DFT results

wurtzite AlN (space group P63mc), Be on Al's site next to a vacancy of N, charge +1, spin 1/2, about Cs symmetry, nucleus: Al with 3 N at 1.84 to 1.85 Å, with the most spin, mean of 2 alike
functional: HSE
remark: the isotropic part lacks core polarization
principal ²⁷Al hyperfine coupling of smallest magnitude: 75.8 MHz
principal ²⁷Al hyperfine coupling of second-largest magnitude: 76.3 MHz
aluminum-27 A-tensor principal value with the largest magnitude: 123 MHz

reactant complex of the gas-phase abstraction Ru(EtCp)(dmpd) + F → Ru(cyclo[C(CHCH3)CHCHCHCH])(dmpd) + HF, doublet; dmpd: 2,4-dimethylpentadienyl
functional: PW6B95-D3(BJ)//ωB97X-D3(BJ)
remark: not checked against measurements
298 K enthalpy referenced to the isolated reactants: -240.0 kJ mol⁻¹

amorphous In-Ga-Zn-O (In:Ga:Zn = 3:1:1), O atom (of a hydroxyl; neighbours Ga at 1.88 Å (which has 4 O), Zn at 2.15 Å (5 O), In at 2.32 Å (6 O); H at 1.023 Å; 1.02 Å from the defect) at interstitial H (charge +1; as a hydroxyl; nearest metals In at 2.5 Å, Ga at 2.6 Å, Zn at 2.6 Å, In at 2.6 Å and In at 2.7 Å)
functional: r2SCAN with a full core hole
remark: such values missed their lab check; a learned potential made the glass
E_onset(with defect) − E_onset(without defect) for the same atom's O K-edge absorption: 1.93 eV
change in oxygen K-edge X-ray absorption centroid energy from that of the same atom without the defect: 1.60 eV

bare NiSi(010), in the setting Pnma, whose b is the shortest axis, C atom (bonded to 3 F, and to Si of the surface) of intact adsorbed CF3, coverage 0.89 per nm²
functional: r2SCAN ΔSCF on r2SCAN+rVV10 geometries
remark: not checked against measurements; the thin slab distorts; the surface is metastable, as it has a lower form; at best metastable, as a reacted form is lower
shift in C 1s core ionisation energy (binding energy plus adsorbate-free surface work function) relative to carbon attached to 4 H in CH₄ gas: 4.10 eV
carbon 1s chemical shift (initial-state part, relative to carbon bonded to 4 H in CH₄ vapour, after adding the work function of the surface without adsorbates): 6.99 eV
final-state (FS) term of the C 1s CLS (ref. C bound to 4 H in CH₄ gas, adsorbate-free surface WF added): -2.89 eV

silicon, S on a lattice site adjacent to interstitial H, charge 0, spin 1/2, about C3v symmetry, nucleus: Si with 4 Si at 2.35 to 2.36 Å, 3.86 Å from the atom with the most spin, mean of 3 alike
functional: r2SCAN on HSE06 geometries
remark: the cell is far too small for this state; the isotropic part lacks core polarization
isotropic hyperfine interaction with the ²⁹Si nucleus: -21.9 MHz
b(²⁹Si) (A∥ = a + 2b): -0.69 MHz

amorphous Si₃N₄ with NH₂ and NH surface densities of 4.3 and 4.3 nm⁻², etch step (*N)3SiF + HF(g) + HF(g) → (*N)2SiF2 + *NH + HF(g) (HF breaking the Si-N back bond, with a second HF as the proton's relay), at the Si that starts bonded to F at 1.60, N at 1.73, N at 1.76 and N at 1.78 Å, whose 1.78 Å bond breaks, 1.16 nm² cell
functional: r2SCAN+rVV10
remark: not checked against measurements; a proton is already shared or passed in the adsorbed state; one patch of a glass that a learned potential made; one site of one small amorphous model; the surface is metastable, as it has a lower form
simultaneous adsorption energy of both reactant molecules (below zero when bound): -1.68 eV

the aqueous cleavage of the Ge-Si bond of Ge(SiH3)(OH)2-SiH3 (a cluster model of SiGe) by water, 2 further explicit waters, in pure water, direct path with no adduct
functional: ωB97M-V/C-PCM//B3LYP-D4
remark: this method missed its lab check; the change with temperature is unreliable; ωB97M-V's barriers for Ge and SiGe are far above those from measured etch rates
log10 of the pseudo-first-order Eyring rate constant per bond in s⁻¹ at 80 °C in pure water: -13.4
log10 of the pseudo-first-order Eyring rate constant per bond in s⁻¹ at 160 °C in pure water: -10.1

pristine TiN(100), intact adsorbed CF2, coverage 0.86 per nm²
functional: r2SCAN on r2SCAN+rVV10 geometries
adsorbate-modified work function: 3.26 eV